## CoNiPd in No. 156, -3% biaxial strain in the (11-20) plane
MACE-MPA-0 (machine-learned potential) results
energy relative to the unstrained cell: 25.77 meV/atom
mean in-plane stress, positive in tension: -11.01 GPa